## bare Ru(0001), reaction RuO4 → RuO3* + O* at a full inhibitor layer of ethanethiol (bound by EtSH → C2H5S* + ½ H2; 6.3 per nm²), 1.57 nm² cell, gas at 10 Pa
transition-state theory on optB88-vdW//r2SCAN+rVV10 results
remark: not checked against measurements; each molecule is taken to wait as the bound ion; from a constrained structure, not a true saddle; the adsorbed precursor is ionized, so this holds only at about one per cell; the inhibitors move aside, over an unknown barrier; the rate leaves out the wait in a deeper state, so may be far too fast; the top may be a constrained point on the way into the layer; with estimated vibrations
log10 of the site-normalized net reaction rate in s⁻¹ at 150 °C, with competing channels neglected: 2.2
log10 of the site-normalized net reaction rate in s⁻¹ at 250 °C, with competing channels neglected: 2.9
log10 of the site-normalized net reaction rate in s⁻¹ at 350 °C, with competing channels neglected: 2.6

## amorphous SiO$_2$ surface with an OH density of 4.1 nm⁻², reaction O-H* + AlMe3 → O-AlMe2* + CH4 (AlMe3 = trimethylaluminium) at a full inhibitor layer of acetic acid (bound by AcOH + OH* → C2H3O2* + H2O; 3.4 per nm²), 1.45 nm² supercell, gas pressure 10 Pa
transition-state theory on r2SCAN+rVV10 results
remark: not checked against measurements; one patch of a glass that a learned potential made; the slab has a lower form; with estimated vibrations
log10[k$_{des}$(product) (s⁻¹)] at 250 °C: 12.3
base-10 logarithm of the reactive sticking coefficient, 250 °C: -3.9

## a single Au adatom on Pt(111)
transition-state theory on PBEsol with r2SCAN+rVV10's prefactor results
remark: the same calculation in r2SCAN+rVV10 missed its lab check on barriers
hop frequency per pathway in the easiest direction at 25 °C: 4.6e+08 s⁻¹
hop frequency per pathway in the easiest direction at 100 °C: 2.3e+09 s⁻¹
hop frequency per pathway in the easiest direction at 250 °C: 1.5e+10 s⁻¹
hop frequency per pathway in the easiest direction at 400 °C: 4.1e+10 s⁻¹

## CoAl (space group Pm$\bar{3}$m, No. 221), F at a vacancy trap on the Al sublattice, F coordination: 4 Al + 1 Co, one Co atom shifted from Co site to Al site
RPBE on rescaled r2SCAN geometries results
remark: not checked against measurements; run without spin, though r2SCAN would give the crystal moments; run without spin, though it lies lower with spin
binding energy E$_b$ between the vacancy and the F interstitial (zero-point vibrations omitted, positive if binding is favourable): 2.44 eV
E$_b$(F–vacancy) for interstitial F (positive = bound, incl. r²SCAN ZPE): 2.48 eV

## Si3N4 on the polar faces of Al0.25Ga0.75N, N atom (bonded to 1 N at 1.61 Å and 2 Si at 1.69 to 1.78 Å; 0.0 Å from the defect's centre; 3.5 Å into the amorphous Si3N4 from the interface at the metal face (0001) of Al0.25Ga0.75N) at an N dangling bond (backed by two Si) (charge +1; 3.5 Å into the amorphous Si3N4 from the interface at the metal face (0001) of Al0.25Ga0.75N) in a stack
PBEsol ΔSCF on HSE06 geometries results
remark: atoms' shifts narrowly missed their lab check; one small model of the interface; includes this model's interface dipole
N 1s core-level shift (CLS) from the mean binding energy inside the Al$_{0.25}$Ga$_{0.75}$N in the absence of the defect: 1.33 eV
initial-state contribution to the N 1s core-level shift relative to the mean line position inside defect-free Al$_{0.25}$Ga$_{0.75}$N: 1.14 eV
N 1s final-state shift vs. the average peak position in the interior of the pristine Al$_{0.25}$Ga$_{0.75}$N: 0.19 eV

## second intermediate in the aqueous cleavage of the Ge-H bond of Ge(GeH3)(OH)2-H (a cluster model of germanium) by F⁻, 3 further explicit waters, etchant at 1 mol/L, associative path; at this point: with the bond broken and a new group on the center
ωB97M-V/SMD//B3LYP-D4 results
charge of the central Ge in Knizia's intrinsic atomic orbital scheme: 1.39 e
IAO charge on the leaving H: -0.54 e
Wiberg bond index (WBI) for the new Ge-F bond: 0.58

## aqueous H⁺ dissociation ([CdF$_2$(H$_2$O)$_4$] = [CdF$_2$(OH)(H$_2$O)]⁻ + 2 H$_2$O + H⁺)
PBE0-D3(BJ)/SMD//B3LYP-D4 with no outer waters and a literature proton hydration energy results
remark: the same calculation in ωB97M-V/SMD missed its lab check; the method's mean absolute error on like measurements is 4.1 log units
acidity constant pK_a at 25 °C: 11.0

## gas-phase reaction CoCp(CO) + Si(OH)(OSiH3)3 → CoH(OSi(OSiH3)3)Cp(CO), second reactant: a molecular model of a lone silanol; surface modeled: silica
transition-state theory with Eckart tunneling on ωB97M-V//ωB97X-D3(BJ) results
remark: not checked against measurements; needs a change of spin, so may be far slower
base-10 logarithm of the bimolecular rate constant in cm³ molecule⁻¹ s⁻¹ for the singlet path at 100 °C in the high-pressure limit: -29.6
base-10 logarithm of the bimolecular rate constant in cm³ molecule⁻¹ s⁻¹ for the singlet path at 200 °C in the high-pressure limit: -27.3
base-10 logarithm of the bimolecular rate constant in cm³ molecule⁻¹ s⁻¹ for the singlet path at 300 °C in the high-pressure limit: -25.7
base-10 logarithm of the bimolecular rate constant in cm³ molecule⁻¹ s⁻¹ for the singlet path at 400 °C in the high-pressure limit: -24.5

## oxidative addition of H$_2$O to Rh(acac)(CO) to form RhH(acac)(OH)(CO) in the gas phase, acac: acetylacetonate
transition-state theory with Eckart tunneling on ωB97M-V//ωB97X-D3(BJ) results
remark: this method missed its lab check on rates; may be far slower at low pressure
log10 k$_{HPL}$ at 100 °C (k in cm³/molecule/s): -16.3
log10 k$_{HPL}$ at 200 °C (k in cm³/molecule/s): -15.8
log10 k$_{HPL}$ at 300 °C (k in cm³/molecule/s): -15.4
log10 k$_{HPL}$ at 400 °C (k in cm³/molecule/s): -15.1

## monoclinic HfO$_2$ (space group P2$_1$/c, No. 14), gold replacing hafnium, net magnetization 1 μB (q = -2), 0 μB (q = -3)
HSE06 hybrid DFT results
remark: it has rearranged away from the named sites; one vibration describes it poorly; such values missed their lab check
Huang–Rhys factor for lattice relaxation after the charge-state change -3 → -2, evaluated in charge state -2: 97
effective phonon energy ħΩ in charge state -2, along the -2/-3 configuration coordinate: 20 meV
Huang–Rhys factor for lattice relaxation after the charge-state change -2 → -3, evaluated in charge state -3: 82
effective phonon energy ħΩ in charge state -3, along the -2/-3 configuration coordinate: 17 meV
FWHM at 0 K of the luminescence from electron capture by a centre of charge -2: 0.38 eV

## aqueous cleavage of the In-O bond of In(OH)2(H2O)-OZn(OH)(H2O)2 (a cluster model of an oxide of In, Ga, Zn or Sn, such as IGZO or ITO) by OH⁻, 3 more waters included explicitly, 1 mol dm⁻³ etchant, proceeds by hydrolysis
LC-ωPBE-D3(BJ)/SMD//B3LYP-D4 results
remark: this method missed its lab check; includes the metal's uptake of water; the metal may hold too few waters; forms with a further bridge, which can be much lower, were left out
complexation free energy at 25 °C (reactant complex minus separated reactants): -28.2 kJ/mol
transition-state Gibbs energy with respect to the separated reactants (In–O scission, 25 °C): 8.6 kJ/mol
free energy of the product complex with respect to the isolated reactants at 25 °C: -14.2 kJ/mol

## reaction Al(C2H5)2(acac)* → Al(C2H5)(acac)* + C2H5* on Al-terminated θ-CuAl2(001), acac: acetylacetonate
RPBE//rev-vdW-DF2 results
activation energy (E$_a$) relative to the adsorbed reactant state: 0.77 eV
TS energy vs. gas-phase reactant: 0.59 eV

## Al$_2$O$_3$/GaN(0001) stack, O atom (bonded to 3 Al at 1.75 to 1.97 Å; 2.1 Å from the defect's centre; 3.2 Å into the amorphous Al2O3 from the interface at the Ga face (0001) of GaN) at an O vacancy (charge +2; 3.6 Å into the amorphous Al2O3 from the interface at the Ga face (0001) of GaN) in a stack
PBEsol ΔSCF on HSE06 geometries results
remark: atoms' shifts narrowly missed their lab check; one small model of the interface; the glass has partly ordered; includes a wider rearrangement of the stack
O 1s binding energy shift relative to the average inside the defect-free amorphous Al$_2$O$_3$: 0.32 eV
initial-state part of ΔE$_B$(O 1s) w.r.t. the mean E$_B$ of interior sites in amorphous Al$_2$O$_3$ with the defect absent: 0.52 eV
final-state term in ΔE$_B$(O 1s), taking the interior mean of the defect-free amorphous Al$_2$O$_3$ as zero: -0.20 eV

## amorphous indium-zinc oxide (1:2 In:Zn), In atom (bonded to 5 O; to 6 O without the defect; 2.93 Å from the defect) at an O vacancy (charge 0; the missing O was bonded to 4 In; nearest metals In at 1.7 Å, In at 1.8 Å, In at 2.5 Å, Zn at 2.9 Å and In at 2.9 Å)
r2SCAN meta-GGA results
remark: such values missed their lab check, which had only other elements; a learned potential made the glass; includes a lasting rearrangement of the glass
¹¹⁵In quadrupolar coupling constant C_Q: 207 MHz
η$_Q$: 0.41

## aqueous etch step in which HF plus H$_3$O⁺ breaks the Si-O bond of Si(OH)F$_2$-OH, explicit solvation by 3 extra waters, 1 molar etchant in preassociated form, associative channel
ωB97M-V/SMD//B3LYP-D4 results
remark: this method missed its lab check
free energy of activation ΔG$_{act}$ (25 °C, max. rise from reactants or any prior minimum): 45.8 kJ/mol
log10(k$_{Eyring}$/s⁻¹) per bond at 25 °C with 1 mol/L pre-associated etchant: 4.8

## ZnF$_2$(s) (space group P42/mnm), etch reaction ZnF2(s) + 2 HNMe2(g) → Zn(NMe2)2(g) + 2 HF(g)
rev-vdW-DF2//r2SCAN+rVV10 results
remark: only r2SCAN+rVV10 has a lab check's verdict
energy change of the overall reaction per etched atom: 3.31 eV

## amorphous Ga-Zn oxide (Ga:Zn = 5:1), O atom (bonded to 1 Ga and 2 Zn; 2.85 Å from the defect) at an O vacancy holding one H (charge +1; as H on metal; the missing O was bonded to 3 Ga; nearest metals Ga at 1.8 Å, Ga at 2.0 Å, Ga at 2.0 Å, Zn at 3.2 Å and Ga at 3.4 Å)
HSE06 on r2SCAN geometries results
remark: such values missed their lab check; a learned potential made the glass; includes a lasting rearrangement of the glass
C_Q (e²qQ/h) of ¹⁷O: 5.47 MHz

## hydroxylated α-Al$_2$O$_3$(0001) (15.3 bridging OH/nm²), Zr atom (bonded to 4 Cl, and to 3 O of the surface) of intact adsorbed ZrCl4, 0.73 nm⁻² coverage
r2SCAN on r2SCAN+rVV10 geometries results
ground-state QTAIM charge of Zr: 2.52 e
Bader charge of Zr with the core hole (hole charge included): 2.45 e
number of electrons gained by the adsorbate on core-hole formation from Bader analysis, which overestimates the charge transfer: 0.34

## ZrO2 (space group P42/nmc), interstitial Na
r2SCAN meta-GGA results
net atomic charge of Na from Bader analysis, defect charge state +1: 0.82 e

## YAG (Y$_3$Al$_5$O$_{12}$) (space group Ia$\bar{3}$d, No. 230), phosphorus replacing oxygen
DD-RSH-CAM results
remark: an unsure finite-size correction; the host's gap may be too wide; this method missed its lab check
(+3/+5) CTL above the VBM: 3.86 eV
(+3/+5) CTL below the CBM: 4.23 eV

## Mg$_2$Ir$_5$BeB$_2$ (space group P4/mbm, No. 127), at the r2SCAN equilibrium geometry
PBEsol + Boltzmann transport with a constant mean free path results
remark: the same calculation in r2SCAN missed its lab check; may not be converged; so anisotropic that a polycrystal's value can lie far from the mean
295 K ordinary Hall coeff. (low field, B along a, − for electrons, + for holes): 2.17 ×10⁻¹⁰ m³/C
low-field ordinary R$_H$ (295 K, H ∥ c): 3.69 ×10⁻¹⁰ m³/C
ordinary R$_H$ at 295 K (low-field limit, directional average, negative if electron-like): 2.68 ×10⁻¹⁰ m³/C

## β-Si$_3$N$_4$(0001) with 6.0 surface NH$_2$ and 6.0 surface NH species per square nanometre, reaction N-H* + Hf(MeCp)2Me(OMe) → N-Hf(MeCp)2(OMe)* + CH4 (first ligand exchange), slab model with a 1.50 nm² lateral cell
ωB97M-V//r2SCAN+rVV10 results
remark: not checked against measurements
adsorption energy of the reactant before it reacts (negative values mean binding): -0.83 eV
E(separated products) − E(separated reactants): -1.24 eV
reaction energy at the most stable site found, from separated reactants to separated products: -1.43 eV
reaction energy from separated reactants to adsorbed products, before desorption: -1.42 eV
energy of desorption of the gaseous product: 0.18 eV

## the reaction MoO3* → MoO2* + O* on Mo(111)
optB88-vdW//rev-vdW-DF2 results
remark: the same calculation in rev-vdW-DF2 missed its lab check
activation energy (E$_a$) relative to the adsorbed reactant state: 0.78 eV
TS energy vs. gas-phase reactant: -7.00 eV

## 4H-SiC (space group P6$_3$mc, No. 186), complex of a vacant silicon site and fluorine replacing carbon, on the hexagonal site of Si and the quasi-cubic site of C, magnetic moment 1 μB at charge -2 and 0 μB at charge -3, metastable configuration at charge -3
DD-r2SCAN results
remark: such values missed their lab check
vertical defect-to-conduction-band transition energy, initial charge -3: 0.87 eV
vertical emission energy for radiative hole capture at charge state -3: 2.64 eV

## gas-phase reaction AlMeCl2(AsH3) → AlMeCl2 + AsH3
a collision-limit estimate on CCSD(T)//PBE0-D3(BJ) results
remark: not checked against measurements; at the collision or kT/h limit
common logarithm of an upper bound on the high-pressure-limit rate constant in s⁻¹ at 400 °C: 13.1

## Si-doped polar orthorhombic (Pca2_1) Hf$_{0.5}$Zr$_{0.5}$O$_2$ with Si on 3.12% of the cation sites and uncompensated vacancies on 3.12% of the O sites, mechanically free, single Zr$_{16}$Hf$_{15}$SiO$_{62}$ SQS, monodomain, long axis as 1, polarization as 3, sign of P taken from the fluorite reference
r2SCAN+rVV10 results
clamped-ion contribution to the piezoelectric constant e33: 0.63 C m⁻²
internal-strain contribution to the piezoelectric constant e33: -1.90 C m⁻²
elastic constant C33 without internal-strain relaxation: 423 GPa

## am-Ga$_2$O$_3$, Ga atom (with a share of the trapped electrons; neighbours O at 1.95, 1.97 and 1.98 Å; nearest metal Ga at 2.46 Å; 2.45 Å from the defect) at an O vacancy holding one H (charge -1; as H on metal; the missing O was bonded to 3 Ga; nearest metals Ga at 1.7 Å, Ga at 1.8 Å, Ga at 2.5 Å, Ga at 3.0 Å and Ga at 3.7 Å)
LAK ΔSCF on r2SCAN geometries results
remark: not checked against measurements; a learned potential made the glass; metals trap two of the electrons, and in HSE06 such forms are almost never as stable as charge +1; without the cell's charged background, about 0.2 eV higher per unit of positive charge
Ga 2p BE shift vs. mean Ga BE of the defect-free film: -0.08 eV

## F on O's site in amorphous In-Ga-Zn oxide (In:Ga:Zn = 2:2:1), at an O site originally bonded to Ga at 1.87 Å, Ga at 1.90 Å, In at 2.33 Å
HSE06 (relaxed in HSE06) results
remark: a learned potential made the glass; not checked against measurements; one site in one model
(−1/+1) CTL below the CBM: -1.00 eV

## amorphous WO$_3$ slab with a surface OH density of 4.1 per nm², modeling the native oxide on tungsten, reaction Mo(NtBu)2(NMe2)2 → Mo(NtBu)2(NMe2)* + NMe2* (Mo(NtBu)2(NMe2)2 = bis(tert-butylimido)bis(dimethylamido)molybdenum), 1.46 nm² supercell, gas pressure 10 Pa
transition-state theory on rev-vdW-DF2//r2SCAN+rVV10 results
remark: this method missed its lab check on sticking probabilities; a lower path may exist; one patch of a glass that a learned potential made; with estimated vibrations
log10 of the first-order rate constant for reaction of the adsorbed species, in s⁻¹, at 250 °C: 9.7

## O interstitial near the amorphous HfO$_2$/amorphous In$_3$GaZn$_2$O$_8$ interface, 5.8 Å into the amorphous In3GaZn2O8 from interface 2, bonded to 1 O at charge +2, bonded to 1 Ga + 2 In + 1 Zn at charge -2
HSE06 hybrid DFT results
remark: one site in one model; a metastable level; the glass itself may hold the carrier; includes a wider rearrangement of the stack; the defect moves or rebonds away from this site; not converged with the cell's size; this method missed its lab check
+2/+1 CTL referenced to the VBM of amorphous In$_3$GaZn$_2$O$_8$: 1.56 eV
energy from the +2/+1 transition level up to the amorphous In$_3$GaZn$_2$O$_8$ CBM: 0.71 eV
+2/+1 CTL referenced to the VBM of amorphous HfO$_2$: 1.75 eV
energy from the +2/+1 transition level up to the amorphous HfO$_2$ CBM: 3.81 eV

## gas-phase ligand-exchange TS for HfCl$_4$ + SiH$_2$Cl$_2$ → HfHCl$_3$ + SiHCl$_3$, singlet pathway, elementary step 1 of 2
ωB97X-D3(BJ) results
Hf-Cl bond length (bond that breaks during the reaction): 2.57 Å
Mayer bond index of the Hf-Cl bond that the reaction cleaves: 0.53
Si-H bond length (bond that breaks during the reaction): 1.59 Å
Mayer bond index of the Si-H bond that the reaction cleaves: 0.61
Hf–H distance (bond formed in the reaction): 2.03 Å
Hf-H Mayer bond order (bond formed by the reaction): 0.30

## H-terminated Si$_{0.5}$Ge$_{0.5}$(100)-(2×1) surface with one H per dimer atom, etch step H(g) → H (on its neighbour Si), with the surface's Ge-Si parted (the first reaction of H• near the Ge-Si back bond of (*Si)2GeH2; once the site has reacted with 1 H2), at a site where one Si atom starts bonded to Si at 2.36, Ge at 2.38, Ge at 2.39, Ge at 2.40 Å, 1.22 nm² cell
r2SCAN+rVV10 results
remark: one random arrangement of the alloy
length of the newly formed Si-H bond in the product: 1.51 Å